## a-SnO2:H_i, in charge state -1, bonded as H–O(Sn)2 with O–Sn distances 1.98, 2.15 Å, next O 1.42 Å from H
DFT-r2SCAN results
remark: a learned potential made the glass; this method's wavenumbers just missed their lab check
O-H stretching mode frequency (harmonic): 2185 cm⁻¹
O-H bond length: 1.049 Å
Bader charge of H: 0.65 e

## ordered Hf0.5Zr0.5O2 (space group Pc), complex of an oxygen-site vacancy and silicon substituting for hafnium (VO–SiHf), polar o-phase, (001) planes stacked Hf/Zr/Hf/Zr, q = -1, spin state S = 1/2, O site with a first shell of 2 Hf + 1 Zr at d_avg = 2.11 Å, local symmetry ~C1
PBEsol on HSE06 geometries results
net spin magnetization summed over all Hf sites: 0.08 electrons
net spin magnetization summed over all O sites: 0.32 electrons
net spin magnetization summed over all Si sites: 0.41 electrons
net spin magnetization summed over all Zr sites: 0.19 electrons

## 4H-SiC (space group P6_3mc), complex of vanadium substituting for silicon and magnesium substituting for silicon, 4H phase, net charge +1, total spin 1, silicon h site and silicon k site, approximate point group Cs
r²SCAN on HSE06 geometries results
remark: such values missed their lab check; not corrected for spin contamination
spin-spin dipolar zero-field splitting parameter D: 1399 MHz
magnitude of the zero-field splitting parameter E (spin-spin contribution only): 206 MHz

## Si(100)-(2×1), with one F on each dimer atom, etch step (*Si)2(*SiF)SiF → the surface without it + SiF2(g) (SiF2 leaving, with its neighbour's F; doped with P; P in place of a subsurface Si, two bonds from the site), 1.18 nm² cell
rev-vdW-DF2//r²SCAN+rVV10 results
remark: not checked against measurements; a state is metallic, and so sensitive to the k-mesh; for the first to leave a perfect terrace; for very heavy doping, and the dopant's effect is uncertain by about 0.1 eV
ΔE to the adsorbed products, before desorption: 3.18 eV

## Mn/1H-MoSe2 free-standing monolayer with a four-Se vacancy cluster made of two adjacent empty columns (one Mn atom)
rev-vdW-DF2 on r²SCAN+rVV10 geometries results
remark: not checked against measurements; the path didn't fully converge; assumes that the spin changes freely; leaving the opening costs more
through-plane migration barrier across the sheet from the deepest site: 0.59 eV

## near-surface H diffusion into the Al-terminated NiAl(100) slab, deeper penetration, 0–2.15 Å → 2.15–4.3 Å, of the weakest-bound H from a 10.6 nm⁻² layer (7 per cell), most stable site to most stable site, other adatoms kept on the surface, no tunneling correction
BEEF-vdW + harmonic transition-state theory on rescaled rev-vdW-DF2 geometries and vibrations results
remark: not checked against measurements
log₁₀(k/s⁻¹) at 200 °C: 4.5
log₁₀(k/s⁻¹) at 300 °C: 6.0
log₁₀(k/s⁻¹) at 400 °C: 7.1

## WCl5 adsorbed on bare Ta(110), coverage 0.81 per nm², intact
r²SCAN+rVV10 results
remark: this method missed its lab check; at best metastable, as a reacted form is lower in r2SCAN+rVV10
adsorption energy (negative if bound): -7.94 eV

## amorphous SiO2 with 1.4 free OH per nm², etch step (*O)2Si(OH)2 + H2O(g) → (*O)Si(OH)3 + *OH (H2O breaking the Si-O back bond, with a neighbouring group of the surface as the proton's relay; once the site has reacted with 1 H2O), at the Si that starts bonded to O at 1.61, O at 1.63, O at 1.63 and O at 1.64 Å, whose 1.63 Å bond breaks, 1.45 nm² cell
RPBE//r²SCAN+rVV10 results
remark: r2SCAN+rVV10 missed its lab check on barriers; a higher saddle may lie on the way; one patch of a glass that a learned potential made; one site of one small amorphous model; other bonds change too; the saddle covers only a later part of the step; the saddle covers only part of the step; the surface is metastable, as it has a lower form
backward activation energy E_a,b: 1.09 eV

## amorphous In-Ga-O with In:Ga = 1:1, In atom (with a share of the trapped electrons; neighbours O at 2.09, 2.22, 2.24 and 2.27 Å; nearest metal Ga at 2.66 Å; 2.82 Å from the defect) at an O vacancy holding one H (charge -1; as H on metal; the missing O was bonded to 1 In and 2 Ga; nearest metals Ga at 2.0 Å, Ga at 2.2 Å, In at 2.3 Å, In at 2.8 Å and In at 3.5 Å)
r²SCAN ΔSCF results
remark: not checked against measurements; a learned potential made the glass; metals trap two of the electrons, and in HSE06 such forms are almost never as stable as charge +1; includes a lasting rearrangement of the glass; without the cell's charged background, about 0.2 eV higher per unit of positive charge
ΔE_B(In 3d) with respect to the pristine-film In average: -0.27 eV

## CrSi2 (space group P6_222), cleavage on the (0001) plane, C40 phase, cleavage at an interlayer spacing of 2.10 Å, mixed Cr/Si termination on both faces
DFT-r2SCAN results
remark: on a k-mesh that may miss the band edges
computed E_g with the two halves rigidly pulled apart by 0.15 Å: 0.53 eV
computed E_g with the two halves rigidly pulled apart by 0.3 Å: 0.36 eV
computed E_g with the two halves rigidly pulled apart by 0.45 Å: 0.20 eV
computed E_g with the two halves rigidly pulled apart by 0.6 Å: 0.06 eV
computed E_g with the two halves rigidly pulled apart by 0.8 Å: 0.00 eV
computed E_g with the two halves rigidly pulled apart by 1.05 Å: 0.06 eV

## zinc blende GaAs, complex of silicon substituting for arsenic and gallium on the arsenic site (SiAs–GaAs), ground-state structure at each charge state q
DFT-r2SCAN results
P_min (q = -1, E_F at VBM), lowest principal value of the elastic dipole tensor P_ij (P > 0 for expansion): -6.5 eV
middle eigenvalue of the elastic dipole tensor, charge state -1, E_F at the valence band maximum (positive for lattice expansion): 5.2 eV
P_1 in the -1 charge state for E_F = E_v (elastic dipole principal values ordered P_1 ≥ P_2 ≥ P_3, positive for dilatation of the crystal): 6.1 eV

## zircon-type ZrSiO4, complex of hydrogen at an interstitial site and lanthanum substituting for zirconium (H_i–La_Zr), q = +2, S = 1, approximate C1 symmetry
DD-PBE0 on HSE06 geometries results
remark: the defect's images may have set the spin's place
net spin magnetization summed over all H sites: 0.00 electrons
net spin magnetization summed over all La sites: 0.01 electrons
net spin magnetization summed over all O sites: 2.06 electrons
net spin magnetization summed over all Si sites: -0.03 electrons
net spin magnetization summed over all Zr sites: -0.04 electrons